Simulation summary

compound	case	method	remark	⁶⁹Ga Fermi-contact hyperfine constant [MHz]	principal value of A(⁶⁹Ga) with the smallest magnitude [MHz]	⁶⁹Ga hyperfine principal value (intermediate in magnitude) [MHz]	largest-magnitude ⁶⁹Ga A-tensor principal component [MHz]
amorphous ternary oxide containing gallium and zinc in a mole ratio of 5 to 1	Ga atom (neighbours O at 1.83, 1.89 and 1.90 Å; H at 1.57 Å; nearest metal Ga at 3.00 Å; 1.57 Å from the defect) at an O vacancy holding one H (charge 0; as H on metal; the missing O was bonded to 3 Ga; nearest metals Ga at 1.7 Å, Ga at 2.2 Å, Ga at 2.4 Å, Ga at 3.1 Å and Zn at 3.5 Å)	HSE06 on r2SCAN geometries	not checked against measurements; a learned potential made the glass; this method's Ga and In couplings were 30 to 70% too small in two measured radicals; the isotropic part lacks core polarization; this form is never the stable one in HSE06	-116	-97.0	-123	-128
amorphous InGaZnO4 generated with a cooling rate of 3 K/ps	Ga atom (neighbours O at 1.87, 1.88, 1.89, 1.96 and 1.98 Å; nearest metal Zn at 2.82 Å; 4.97 Å from the defect) at an O vacancy (charge +1; the missing O was bonded to 2 Ga and 2 Zn; nearest metals Ga at 1.8 Å, Zn at 2.0 Å, Zn at 2.3 Å, Ga at 2.4 Å and Ga at 3.6 Å)	LAK on r2SCAN geometries	not checked against measurements; a learned potential made the glass; the isotropic part lacks core polarization; this form is never the stable one in HSE06	59.4	55.3	55.9	67.0
amorphous Ga2O3	Ga atom (neighbours O at 1.84, 1.84, 1.85 and 1.86 Å; nearest metal Ga at 3.09 Å; 4.5 Å from the defect) at an O vacancy holding one H (charge 0; as H on metal; the missing O was bonded to 3 Ga; nearest metals Ga at 1.8 Å, Ga at 2.0 Å, Ga at 2.2 Å, Ga at 3.2 Å and Ga at 3.3 Å)	HSE06 on r2SCAN geometries	not checked against measurements; a learned potential made the glass; this method's Ga and In couplings were 30 to 70% too small in two measured radicals; the isotropic part lacks core polarization; this form is never the stable one in HSE06	107	104	104	113
amorphous phase of In-Ga-Zn-O with 1:3:2 cation stoichiometry	Ga atom (neighbours O at 1.86, 1.86 and 1.89 Å; nearest metal Ga at 3.08 Å; 1.73 Å from the defect) with the most spin in its sphere at an O vacancy (charge +1; the missing O was bonded to 1 In, 1 Ga and 1 Zn; nearest metals Ga at 1.7 Å, Zn at 2.0 Å, In at 2.5 Å, Ga at 3.1 Å and In at 3.5 Å)	r2SCAN	not checked against measurements; a learned potential made the glass; this method's Ga and In couplings were 30 to 70% too small in two measured radicals; the isotropic part lacks core polarization; this form is never the stable one in HSE06	1522	1460	1463	1644
amorphous In-Ga-Zn oxide (In:Ga:Zn = 1:2:1)	Ga atom (neighbours O at 1.86, 1.91, 1.91, 2.03 and 2.20 Å; nearest metal Zn at 2.87 Å; 2.96 Å from the defect) at interstitial H (charge 0; as H on metal; nearest metals Zn at 1.9 Å, Ga at 2.7 Å, Ga at 3.0 Å, Ga at 3.2 Å and Zn at 3.4 Å)	LAK on r2SCAN geometries	a learned potential made the glass; the structure isn't a minimum in HSE06; the isotropic part lacks core polarization; this form is never the stable one in HSE06	-32.7	-31.3	-32.6	-34.1
amorphous In-Ga oxide (In:Ga = 1:5)	Ga atom (neighbours O at 1.83, 1.84, 1.88 and 1.94 Å; nearest metal Ga at 2.80 Å; 2.63 Å from the defect) at interstitial H (charge 0; as H on metal; nearest metals Ga at 2.1 Å, Ga at 2.1 Å, Ga at 2.6 Å, Ga at 3.0 Å and Ga at 3.1 Å)	r2SCAN	a learned potential made the glass; this method's Ga and In couplings were 30 to 70% too small in two measured radicals; the isotropic part lacks core polarization; this form is never the stable one in HSE06	-27.6	-27.2	-27.4	-28.3
amorphous In-Ga oxide (In:Ga = 1:2)	Ga atom (neighbours O at 1.80, 1.84, 1.84 and 1.88 Å; nearest metal Ga at 2.95 Å; 2.62 Å from the defect) at interstitial H (charge 0; as H on metal; nearest metals Ga at 2.1 Å, Ga at 2.5 Å, In at 2.5 Å, Ga at 2.6 Å and Ga at 3.1 Å)	HSE06 on r2SCAN geometries	a learned potential made the glass; this method's Ga and In couplings were 30 to 70% too small in two measured radicals; the isotropic part lacks core polarization; this form is never the stable one in HSE06	-20.6	-20.2	-20.6	-21.0
amorphous ternary oxide containing gallium and zinc in a mole ratio of 1 to 1	Ga atom (neighbours O at 1.83, 1.85, 1.89 and 1.92 Å; nearest metal Zn at 2.93 Å; 4.14 Å from the defect) at an O vacancy (charge +1; the missing O was bonded to 1 Ga and 2 Zn; nearest metals Zn at 1.7 Å, Ga at 1.9 Å, Zn at 2.1 Å, Ga at 3.1 Å and Ga at 3.4 Å)	HSE06 on r2SCAN geometries	not checked against measurements; a learned potential made the glass; this method's Ga and In couplings were 30 to 70% too small in two measured radicals; the isotropic part lacks core polarization; this form is never the stable one in HSE06	43.0	40.8	41.1	47.2
amorphous ternary oxide containing gallium and zinc in a mole ratio of 2 to 1	Ga atom (neighbours O at 1.83, 1.88, 2.03 and 2.03 Å; H at 1.72 Å; nearest metal Ga at 2.84 Å; 1.72 Å from the defect) at an O vacancy holding one H (charge 0; as H on metal; the missing O was bonded to 3 Ga; nearest metals Ga at 1.7 Å, Ga at 1.9 Å, Ga at 2.2 Å, Zn at 3.1 Å and Ga at 3.1 Å)	LAK on r2SCAN geometries	not checked against measurements; a learned potential made the glass; the isotropic part lacks core polarization; this form is never the stable one in HSE06	414	388	389	467